K₃Sc₃Po₂Se₄ [C2/m] was studied in r2SCAN meta-GGA, where its formation energy equals -1.64 eV/atom.

Mg2BeAsCl3 [P-3m1] was studied in r2SCAN meta-GGA, where its formation energy equals -1.54 eV/atom.

marcasite-type sodium hyperoxide was studied in r2SCAN meta-GGA, where its formation energy equals -0.86 eV/atom. As measured, NaO2 (cubic, Fm-3m) has a formation enthalpy of -260 kJ/mol, or -0.898 eV/atom (298 K).

LiSc₃Al₂ [Fd3̄m] was studied in r2SCAN meta-GGA, where its formation energy equals -0.28 eV/atom.

Within r2SCAN+D4, Sb2Se3 [P21/c] is found to have a formation energy of -0.26 eV/atom. Experiment gives Sb2Se3 (Pnma) a formation enthalpy of -128.7 kJ/mol (298.15 K).

Li₂CuAs [P6₃/mmc] was studied in rev-vdW-DF2, where its formation energy equals -0.54 eV/atom.

Within OFR2, trizinc dinitride (Zn₃N₂) [Ia3̄] is found to have a formation energy of -0.02 eV/atom. In experiments on it, the formation enthalpy is -5.4 kcal/mol (298.15 K).

Within r2SCAN+U+rVV10, ThTaMoO₆ [Pc] is found to have a formation energy of -3.08 eV/atom.

(CO₂)(PF₅)₂ [R3̄m] was studied in r2SCAN+rVV10, where its formation energy equals -2.53 eV/atom.

Within GGA-PBEsol, CrSi2-type tantalum digermanide is found to have a formation energy of -0.32 eV/atom.

Within r2SCAN+rVV10, Cs₂GaAlTe₄ [C2] is found to have a formation energy of -0.93 eV/atom.

NaTiW₃Si₈N₁₆ [P6̄m2] was studied in r2SCAN meta-GGA, where its formation energy equals -1.14 eV/atom.

NaGa₅S₈ [P4̄2m] was studied in r2SCAN+rVV10, where its formation energy equals -0.89 eV/atom.

BiZn₆IO₁₂ [Pa3̄] was studied in r2SCAN+rVV10, where its formation energy equals -1.27 eV/atom.

magnesium boronitride (Mg₃BN₃) [P4/mmm] was studied in r2SCAN meta-GGA, where its formation energy equals -0.99 eV/atom.

Within r2SCAN meta-GGA, InMo₃O₆ [P6₃22] is found to have a formation energy of -1.77 eV/atom.